Computed values

formula & symmetry & case & functional & calculated band gap E_g [eV] & measured \\
\hline
NbRh3 & Pm-3m & (111) surface, 4.4 Å film & HSE06 hybrid DFT & 0.0 & - \\
Sc2Se3 & Fddd & (010) surface, 10.7-Å-thick slab & HISS & 2.2 & bulk Sc2Se3 (Fddd): band gap = 2.13 eV \\
NbRu3Co2Al4 & P4mm & - & HISS & 0.0 & - \\
Pd4Ni4Pt & I4/mmm & - & DFT-LDA & 0.0 & - \\